According to r2SCAN-D4//ωB97X-D3(BJ), the gas-phase dissociation MnEt(CO)5 → Mn(CO)5 + C2H5 (remark: not checked against measurements) has a bond dissociation energy at 0 K of 1.57 eV.
According to ωB97M-V//ωB97X-D3(BJ), gaseous LaCp(SH) (name: (cyclopentadienyl)(sulfanyl)lanthanum) (remark: not checked against measurements) has an adiabatic IP of 4.94 eV.
At the LC-ωPBE-D3(BJ)/SMD//B3LYP-D4 level, Hf–O bond cleavage in HfF<sub>3</sub>-OHf(OH)<sub>3</sub> (a cluster model of HfO<sub>2</sub>) by F⁻ in aqueous solution (3 further explicit waters, etchant at 1 mol/L, a path on which the metal first binds the new group) (remark: this method missed its lab check; the metal has fewer neighbors than in many solids, so may react far more easily than its film; the metal may hold too few waters; ωB97M-V's barriers on metals are below measured ones; forms with a further bridge, which can be much lower, were left out) shows an overall free-energy barrier ΔG‡ (25 °C, largest climb from the reactants or any earlier minimum) of 72.7 kJ/mol and a decadic logarithm of the Eyring–Polanyi rate per bond in s⁻¹ at 25 °C with etchant at 1 mol dm⁻³ of 0.1.
According to DFT-r2SCAN, Ag at the (10-13)[1-210] symmetric tilt grain boundary in hcp Ru (substituting on the most compressed Ru site, one solute atom per 0.67 nm²) (remark: this method missed its lab check) has a segregation energy relative to a substitutional site in bulk Ru (negative = favorable segregation) of -0.50 eV.
According to RPBE//r2SCAN+rVV10, the reaction O-Zr(NEtMe)(OH)2* + H2O → O-Zr(OH)3* + HNEtMe (co-reactant's ligand exchange; following O-H* + Zr(NEtMe)4 → O-Zr(NEtMe)3* + HNEtMe and then O-Zr(NEtMe)3* + H2O → O-Zr(NEtMe)2(OH)* + HNEtMe and then O-Zr(NEtMe)2(OH)* + H2O → O-Zr(NEtMe)(OH)2* + HNEtMe; the grafted Zr is bonded to one O and one OH of the surface) on α-cristobalite SiO<sub>2</sub>(101) with a single-silanol density of 4.9 nm⁻² (1.63 nm² cell) (remark: r2SCAN+rVV10 missed its lab check on barriers) has an intrinsic activation energy (adsorbed state to transition state) of 0.19 eV, a ΔE‡ relative to separated reactants of 0.11 eV, an E(TS) − E(adsorbed products) of 0.87 eV and an effective activation barrier E<sub>eff</sub> (maximum height of any state above any preceding state, desorption included) of 0.19 eV.
At the rev-vdW-DF2 level, gaseous La(hmds)(C5Me5)2 (from the crystal with space group P-3, 6 formula units per primitive cell) shows a permanent dipole moment of 1.35 D, an average length of the La–N bonds of 2.381 Å and an average length of the La–C bonds of 2.854 Å.
At the DFT-PBEsol level, O diffusion along the Σ13 (320)[001] symmetric tilt grain boundary in fcc Cu (remark: the same calculation in r2SCAN missed its lab check) shows an excess energy of O on a substitutional site over the most favorable O configuration there of 0.11 eV and an interstitial O energy relative to the most stable O site there of 0.00 eV.
According to DFT-HSE06, In on the P site (InP) in InP (in its lowest form at each charge) has a principal value of the isotropic elastic dipole tensor, P, for q = +1 and E<sub>F</sub> = E<sub>VBM</sub> (positive = expansive) of 9.1 eV.
At the PBEsol ΔSCF on r2SCAN+rVV10 geometries level, a surface Cu atom (bonded to 2 O, and to Si of the adsorbate; 0.3 Å below the adsorbate-free surface's top heavy atom) beside reacted Si2H6 (split into SiH3 (on Cu and O) and SiH3 (on Cu)) on bare (111) face of Cu<sub>2</sub>O (coverage 0.81 per nm²) (remark: its lab check passed, but had no case like this; another termination may be more stable; the surface is metastable, as it has a lower form; includes a rearrangement of the slab; its calibration, in a metal, may not carry over; other products may be lower; less sure for a transition metal in a compound) shows a Cu 2p3/2 binding energy (referenced to the vacuum level of the adsorbate-free surface, calibrated to one measured line) of 937.77 eV.
According to r2SCAN on r2SCAN+rVV10 geometries, a surface N atom (bonded to 3 Si; 2.0 Å below the adsorbate-free surface's top heavy atom) beside reacted aniline (split into C6H6N (on Si) and H (on N)) on bare β-Si3N4(10-10) (coverage 0.76 per nm²) (remark: other products may be lower) has a N Bader charge (ground state) of -2.32 e and a Q<sub>Bader</sub> of N (final state, incl. core-hole charge) of -1.74 e.
According to rev-vdW-DF2, Si<sub>3</sub>H<sub>8</sub>(ads) on (Ni,Si)-terminated NiSi(111) with PF<sub>3</sub>(ads) already present at 2.6 nm⁻² (1.16 nm² cell) (remark: an adsorbed state may be short-lived) has a d<sub>max</sub>(Si-H) within the adsorbate of 1.56 Å and a length of the Si–Si bond in the adsorbed state of 2.36 Å.
At the RPBE//r2SCAN+rVV10 level, the etch step F2(g) → F (on a further Ge) + F (on a further Si), with the surface's Ge-Si parted (the first reaction of F2 near the Si-Ge back bond of (*Ge)SiF3; once the site has reacted with 2 F2) on Si<sub>0.5</sub>Ge<sub>0.5</sub>(100)-(2×1) slab with every dimer atom bonded to a single F (near the site: one Ge atom starts bonded to Si at 2.36, Ge at 2.43, Ge at 2.44, Ge at 2.45 Å, 1.22 nm² cell) (remark: not checked against measurements; one random arrangement of the alloy) shows an E<sub>ads</sub> before reaction (negative = bound) of 0.12 eV and a reaction energy from the separated reactants to the product of -6.37 eV.
At the DFT-PBEsol level, an O adatom on Ag(100) (remark: the same calculation in r2SCAN+rVV10 missed its lab check on barriers) shows a lowest hopping diffusion barrier of 0.745 eV.
According to DFT-r2SCAN, a Ga atom (neighbours O at 1.86, 1.87, 1.90, 2.00 and 2.00 Å; nearest metal Zn at 3.09 Å; 4.56 Å from the defect) at an O vacancy holding one H (charge 0; as H on metal; the missing O was bonded to 2 Ga; nearest metals Ga at 1.7 Å, Ga at 2.1 Å, Ga at 2.7 Å, Zn at 2.8 Å and Zn at 3.1 Å) in amorphous In-Ga-Zn oxide (In:Ga:Zn = 1:4:1) (remark: not checked against measurements; a learned potential made the glass; it may ionize in a larger cell; this method's Ga and In couplings were 30 to 70% too small in two measured radicals; the isotropic part lacks core polarization; this form is never the stable one in HSE06) has a ⁶⁹Ga isotropic hyperfine coupling constant of 48.5 MHz, a gallium-69 principal hyperfine value of least magnitude of 47.1 MHz, a principal value of A(⁶⁹Ga) with the second-largest magnitude of 47.5 MHz and a largest-magnitude principal value of the ⁶⁹Ga hyperfine tensor of 50.8 MHz.
According to r2SCAN on r2SCAN+rVV10 geometries, a surface Ge atom (bonded to O and 2 Ge, and to O of the adsorbate; 1.6 Å below the adsorbate-free surface's top heavy atom) beside reacted RuO4 (turned into HO4Ru (with H from the slab, on Ge)) on Ge(100)-(2×1), with one OH and one H on each dimer, and every OH on the same side of the row (coverage 0.78 per nm²) (remark: other products may be lower) has a Ge Bader charge (ground state) of 1.19 e and a Q<sub>Bader</sub> of Ge (final state, incl. core-hole charge) of 1.11 e.
According to G0W0@ωB97X-D3(BJ)//ωB97X-D3(BJ), gaseous CH2ClBr (name: bromochloromethane) (remark: not checked against measurements) has a binding energy of occupied level 6, counted from the highest, with levels of like energy grouped of 21.7 eV, a binding energy of occupied level 7, counted from the highest, with levels of like energy grouped of 25.2 eV and a binding energy of occupied level 8, counted from the highest, with levels of like energy grouped of 27.5 eV.